Calculated properties

TiSi2 (Fddd, No. 70), In in solid solution, Δμ_i ≤ 0 and vacancy E_f ≥ 0 as the only bounds on the rich limits, no limits from other compounds | r2SCAN (remark: this method missed its lab check) | Q (V_Si mechanism, equilibrium, Ti-rich, from the most stable site): 2.11 eV | equilibrium activation energy for diffusion by the Si vacancy mechanism, relative to its most stable site (Si-rich limit): 2.91 eV
otherwise adsorbate-free Si(001)-(2×1), reaction SiCl2* → SiCl* + Cl* (decomposition of an adsorbed fragment; the group's Cl moves to a surface Si atom that is two bonds from its site) bridging the two atoms of one dimer (Si and Si), 2.36 nm² surface cell | rev-vdW-DF2//r2SCAN+rVV10 (remark: r2SCAN+rVV10 missed its lab check on barriers; a state with two lone dangling bonds may have a lower, spin-polarized form) | activation energy: 0.53 eV | backward reaction barrier: 0.55 eV